Calculated properties

Formula, Case, Theory, Remark, Result
cubic AlAs, "Be_Al–Be_Al complex, most stable configuration of each charge state", HSE06 hybrid DFT, the pair may not be bound; a charge isn't stable at this strain; not checked against measurements, "ε(-1/-2) − E_VBM at +2% (001) biaxial strain, lowest-energy orientation 0.339 eV"
cubic Y2O3, "Al_Y–O_i complex, most stable configuration of each charge state", HSE06 hybrid DFT, it may have changed its form; not checked against measurements, "ε(0/-2) − E_VBM at +2% (001) biaxial strain, lowest-energy orientation 2.234 eV"